Calculated properties

Ag4SrP2 in R-3m / PBEsol (remark: without LO-TO splitting) / top zone-centre optical mode: 236 cm⁻¹
SnGe₄C in I4̄m2, under 3 GPa / HSE06 (remark: without LO-TO splitting) / top zone-centre optical mode: 533 cm⁻¹
monoclinic Cu₂SiS₃, strained +1.8% in shear between [010] and [100] / PBEsol (remark: without LO-TO splitting) / top zone-centre optical mode: 542 cm⁻¹
MgNi2In in P4/mmm / PBEsol (remark: without LO-TO splitting) / top zone-centre optical mode: 300 cm⁻¹
Ga2AlNP2 in P3m1 / PBEsol (remark: without LO-TO splitting) / top zone-centre optical mode: 673 cm⁻¹
ordered Mo₀.₂₅W₀.₇₅O₃ in Pm, ε_biax = +1.6% in the (001) plane, all other strains zero / PET-MAD-S 1.6 (machine-learned potential) (remark: without LO-TO splitting) / top zone-centre optical mode: 974 cm⁻¹
Mg2Pd2Al in Immm, +1.5% uniaxial strain along [001] / r²SCAN (remark: without LO-TO splitting) / top zone-centre optical mode: 374 cm⁻¹
Ti₅MoAu₂ in P4̄m2 / PBEsol (remark: without LO-TO splitting) / top zone-centre optical mode: 332 cm⁻¹